{"formula": "TiSiC2", "sg": "P63mc", "case": "-3% biaxial strain in the (10-10) plane", "xc": "GGA-PBEsol", "total energy per atom referenced to zero strain [meV atom⁻¹]": 22.05, "⟨σ_∥⟩ (tension positive) [GPa]": -10.18}
{"formula": "Mg2PN3", "sg": "Cmc21", "case": "uniaxial strain ∥ [001]: -1%", "xc": "r2SCAN+D3(BJ)", "total energy per atom referenced to zero strain [meV atom⁻¹]": 0.531, "uniaxial stress (tension positive) [GPa]": -1.613}